First-principles data

Compound; Symmetry; Case; Theory; Calculated band gap [eV]
Al2AsSb; P-4m2, tetragonal; -; B3LYP; 1.85
RuCo5Ni; Cm; -1.2% uniaxial strain along [010]; DFT (PBE); 0.00
Sn2S2SeTe; P3m1, trigonal; under +3.38% shear between [11-20] and [1-100]; PBE+D3(BJ); 0.00
Sb2TaNbS8; -; two-dimensional crystal, biaxial strain ε∥ = -1%; HSE06+D3(BJ)-ATM; 0.00